DFT results

Q: What does DFT (r2SCAN) give for Ba2VO4 (I4/mmm)?
A: The density is 6.11 g/cm³, the energy above competing phases is 29 meV/atom and the cohesive energy is 5.82 eV/atom.

Q: What does DFT (r2SCAN) give for LuTiTaO6 (P2_1/c)?
A: The density is 8.03 g/cm³, the energy above competing phases is -3 meV/atom and the cohesive energy is 7.24 eV/atom.

Task: estimate the DFT (r2SCAN) result for Zr5Si2Sb2 (Cmce).
Answer: density 6.67 g/cm³, energy above competing phases -14 meV/atom, cohesive energy 5.69 eV/atom and states at Fermi level 0.48 per eV per atom

Task: estimate the DFT-PBEsol result for Cu2TiTe3 (C2/m).
Answer: density 6.90 g/cm³, energy above competing phases -32 meV/atom and states at Fermi level 0.12 per eV per atom

Task: estimate the r2SCAN+rVV10 result for epsilon-diindium trisulfide.
Answer: density 4.91 g/cm³, energy above competing phases 9 meV/atom and cohesive energy 3.65 eV/atom
When In2S3 (I41/amd) is measured, the density is 4.63 g/cm³ and the cohesive energy is 3.45 eV per atom (heats of formation).

Task: estimate the DFT (r2SCAN) result for HfZr2N (C222_1).
Answer: density 8.64 g/cm³, energy above competing phases 2 meV/atom, cohesive energy 6.68 eV/atom and states at Fermi level 0.34 per eV per atom

Task: estimate the r2SCAN+rVV10 result for MnAl3 (P63/mmc).
Answer: density 3.69 g/cm³, energy above competing phases 140 meV/atom, cohesive energy 3.76 eV/atom and states at Fermi level 0.32 per eV per atom
In the lab, MnAl3 (phase not stated) shows a density of 3.896 g/cm³ (X-ray).

Task: estimate the DFT (r2SCAN) result for TiMoN2 (P2_1/m).
Answer: density 7.30 g/cm³, energy above competing phases 128 meV/atom, cohesive energy 6.09 eV/atom and states at Fermi level 0.47 per eV per atom